According to rev-vdW-DF2, the band of the Si-O stretch of O bonded to Mo and Si (mixed with the Mo-O stretch of O bonded to Mo and Si; one mode per cell) at the reacting site after the step O-H* + MoO2Cl2 → O-MoO2Cl* + HCl on dimerized Si(100)-(2×1) slab with one Si–OH and one Si–H bond per dimer (all Si–OH on the same side of the row) (1.2 nm² supercell) (remark: not checked against measurements; the product may have lower forms) has an integrated IR absorption intensity per cell, polarised along the surface normal of 120 km/mol. According to r2SCAN+rVV10, the band of the rock of CH3 bonded to C (mixed with the C-C stretch of CH3 bonded to C; the higher in wavenumber of 2 such; 4 modes per cell) at the reacting site after the step Hf(NEtMe)4 → Hf(NEtMe)3* + NEtMe* on bare α-quartz SiO2(0001) reconstructed with surface Si-O-Si bridges (1.4 nm² supercell) (remark: not checked against measurements; the product may have lower forms) has an integrated IR absorption intensity per cell, polarised along the surface normal of 3.9 km/mol. At the r2SCAN+rVV10 level, the band of the umbrella of CH3 bonded to Si (2 modes per cell) at the reacting site after the step SiMe3(NMe2) → SiMe3* + NMe2* on adsorbate-free β-Si3N4(0001) surface (1.5 nm² supercell) (remark: not checked against measurements; the product may have lower forms) shows an integrated IR absorption intensity per cell, polarised along the surface normal of 13 km/mol. According to GGA-PBEsol, the band of the rock of CH3 bonded to Al (the 2nd highest in wavenumber of 4 such; one mode per cell) at the reacting site before the step AlMe2* → AlMe* + Me* (earlier: AlMe3 monomer dissociates at its bond to Me) on clean amorphous InGaZnO4 surface (1.2 nm² supercell) (remark: not checked against measurements; one small patch, and a learned potential made the glass; rough, from few k-points) has a per-cell infrared absorption intensity summed over x and y in the surface plane of 510 km/mol. At the GGA-PBEsol level, the band of the C-C stretch of CH3 bonded to C (2 modes per cell) at the reacting site after the step ZnEt2 → ZnEt* + Et* on adsorbate-free Ru(0001) (1.0 nm² supercell) (remark: not checked against measurements; the product may have lower forms) shows an integrated IR absorption intensity per cell, polarised along the surface normal of 1.9 km/mol. According to r2SCAN+rVV10, the band of the bend of OH bonded to two Hf (the lower in wavenumber of 2 such; 3 modes per cell) at the reacting site before the step N-H* + HfCl4 → N-HfCl3* + HCl on aminated monoclinic HfO2(001), with 3.8 bridging NH2 and 3.8 bridging OH per nm² (1.1 nm² cell) (remark: not checked against measurements) has an integrated IR absorption intensity per cell, polarised along the surface normal of 47 km/mol. At the r2SCAN+rVV10 level, the band of the W-F stretch of F bonded to W (one mode per cell) at the reacting site after the step WF4* → WF3* + F* (earlier: WF6 dissociates at its bond to F, then the fragment gives F to the face) on adsorbate-free Mo(110) (1.1 nm² supercell) (remark: not checked against measurements; the product may have lower forms) shows an integrated IR absorption intensity per cell, polarised along the surface normal of 99 km/mol.